Simulation summary

Cu8Ag (space group R-3, No. 148), (10-11) slab, t_film = 15.1 Å
functional: SG4
DOS near E_F (about ±0.2 eV): 0.302 states/eV per atom

MnMoSc2 (space group P4mm, No. 99)
functional: GGA-PBEsol
DOS near E_F (about ±0.2 eV): 0.969 states/eV per atom
average electron speed at the Fermi level: 2.340 10⁵ m/s
G_H: 50.63 GPa
Hill-averaged Young's modulus: 130.0 GPa
c11: 243.6 GPa
c12: 39.65 GPa